Calculated properties

Within LDA, MgZnPb2Br8 [C2/m] is found to have a formation energy of -1.50 eV per atom.
Within HSE06, Hf2O7Y2 [C2/m, #12] (remark: without LO-TO splitting) is found to have a highest Γ-point phonon frequency of 862 cm^-1.
In experiments on BaSiO3 (P212121), the formation enthalpy is -1623.6 kJ/mol (298 K). cubic perovskite BaSiO3 [Pm-3m] was studied in LDA, where its formation energy equals -2.98 eV per atom.
GaSiTi4 [I422, #97] was studied in WC, where its formation energy equals -0.51 eV per atom.
Within PBEsol, Be2P2Sr [P-3m1, #164] is found to have a m_h* (harmonic average over directions) of 0.273 m_0, a polycrystalline shear modulus in the Voigt-Reuss-Hill approximation of 54.65 GPa, a Young's modulus E in the Hill approximation of 133.7 GPa, an elastic stiffness c11 of 165.9 GPa and an elastic stiffness c12 of 30.08 GPa.
AlFe2Si [P4/mmm, #123] was studied in PBEsol, where its θ_D from elastic constants equals 689.7 K.
CdS4Se2Zn5 [P3m1, #156] (strained +2.25% in shear between [11-20] and [1-100]) was studied in PBEsol, where its energy relative to the unstrained structure equals 0.929 meV/atom and its shearing stress equals 0.627 GPa.
GeN4SiZn2 [I-4, #82] was studied in r2SCAN (remark: doubtful), where its m_h* (harmonic average over directions) equals 1.291 m_0.
MgPb5SSe5 [P2/m, #10] (+1.5% equibiaxial strain in (001)) was studied in LDA, where its mean atomic volume equals 25.9 Å³ per atom.
CdHg2S4Zn [Cm, #8] was studied in r2SCAN, where its calculated bandgap equals 0.72 eV.
CN2Ta2V [Cm, #8] (lattice fixed to that of Ta2NbCN2) was studied in r2SCAN (remark: doubtful), where its direction-averaged Drude plasma frequency equals 3.390 eV.
GaIrRhTi [I-4m2, #119] was studied in r2SCAN, where its in-plane ρ_0 × λ (⊥ c) equals 103.8 10⁻¹⁶ Ω m² and its ρλ figure of merit for c-axis transport equals 5.539 10⁻¹⁶ Ω m².
ordered Hf1.5Ti0.5Sn [Fmm2, #42] was studied in OFR2, where its formation energy equals -0.26 eV per atom.
Within r2SCAN, PtHgS2 [P3m1] is found to have a m_h* (harmonic average over directions) of 0.462 m_0.
C2Hf2Zr [Immm, #71] was studied in SG4, where its calculated bandgap equals 0.00 eV.
AsSb3Se2Te4 [R3m, #160] was studied in r²SCAN+rVV10+SOC (remark: doubtful: it includes the strain energy of another functional's geometry), where its formation energy equals -0.14 eV per atom.